Computed values

Ba2TeO (P4/mmm) by PET-MAD-S 1.6 (machine-learned potential) (remark: doubtful: the cell and its end members may not have kept one structure) => mixing enthalpy with respect to Fm-3m BaO and Fm-3m BaTe 546.1 meV atom⁻¹